At the r2SCAN level, tetragonal Ta2VRu in P4/mmm, no. 123 shows a Drude plasma energy ħΩ_p of 4.92 eV, a √⟨v_F²⟩ of 5.51 ×10⁵ m/s, an interconnect figure of merit ρλ of 11.9 ×10⁻¹⁶ Ω m², a smallest principal plasma frequency of 4.89 eV, a maximum plasma frequency of 4.98 eV and a figure of merit ρλ along the optimal transport axis of 11.9 ×10⁻¹⁶ Ω m².

At the r2SCAN level, tetragonal Au5In4Sn in I4/m, no. 87 shows a Drude plasma energy ħΩ_p of 7.63 eV, a √⟨v_F²⟩ of 12.0 ×10⁵ m/s, an interconnect figure of merit ρλ of 10.7 ×10⁻¹⁶ Ω m², a smallest principal plasma frequency of 7.50 eV, a maximum plasma frequency of 7.69 eV and a figure of merit ρλ along the optimal transport axis of 10.5 ×10⁻¹⁶ Ω m².

At the r2SCAN level, tetragonal Cu9Ga2Ge in P4/mmm, no. 123 shows a Drude plasma energy ħΩ_p of 7.65 eV, a √⟨v_F²⟩ of 9.86 ×10⁵ m/s, an interconnect figure of merit ρλ of 8.61 ×10⁻¹⁶ Ω m², a smallest principal plasma frequency of 7.40 eV, a maximum plasma frequency of 7.77 eV and a figure of merit ρλ along the optimal transport axis of 8.29 ×10⁻¹⁶ Ω m².

According to r2SCAN, Ca3Mg in P4/mmm has a Drude plasma energy ħΩ_p of 4.57 eV, a √⟨v_F²⟩ of 5.53 ×10⁵ m/s, an interconnect figure of merit ρλ of 14.4 ×10⁻¹⁶ Ω m², a smallest principal plasma frequency of 4.44 eV, a maximum plasma frequency of 4.81 eV and a figure of merit ρλ along the optimal transport axis of 12.9 ×10⁻¹⁶ Ω m².

According to r2SCAN, tetragonal Y2Sc2Si2N in I4/mmm, no. 139 has a Drude plasma energy ħΩ_p of 2.18 eV, a √⟨v_F²⟩ of 2.32 ×10⁵ m/s, an interconnect figure of merit ρλ of 28.5 ×10⁻¹⁶ Ω m², a smallest principal plasma frequency of 2.02 eV, a maximum plasma frequency of 2.26 eV and a figure of merit ρλ along the optimal transport axis of 26.2 ×10⁻¹⁶ Ω m².

According to r2SCAN, monoclinic Ag2Zn7Al2 in C2/m, no. 12 has a Drude plasma energy ħΩ_p of 6.12 eV, a √⟨v_F²⟩ of 10.1 ×10⁵ m/s, an interconnect figure of merit ρλ of 14.2 ×10⁻¹⁶ Ω m², a smallest principal plasma frequency of 5.50 eV, a maximum plasma frequency of 6.75 eV and a figure of merit ρλ along the optimal transport axis of 11.4 ×10⁻¹⁶ Ω m².

According to r2SCAN, orthorhombic BaPt2Si in Pnma, no. 62 has a Drude plasma energy ħΩ_p of 2.23 eV, a √⟨v_F²⟩ of 4.06 ×10⁵ m/s, an interconnect figure of merit ρλ of 42.8 ×10⁻¹⁶ Ω m², a smallest principal plasma frequency of 1.75 eV, a maximum plasma frequency of 2.98 eV and a figure of merit ρλ along the optimal transport axis of 25.7 ×10⁻¹⁶ Ω m².

According to r2SCAN, HoGa3 in P63/mmc has a Drude plasma energy ħΩ_p of 3.75 eV, a √⟨v_F²⟩ of 5.59 ×10⁵ m/s, an interconnect figure of merit ρλ of 21.6 ×10⁻¹⁶ Ω m², a smallest principal plasma frequency of 3.48 eV, a maximum plasma frequency of 4.24 eV and a figure of merit ρλ along the optimal transport axis of 17.7 ×10⁻¹⁶ Ω m².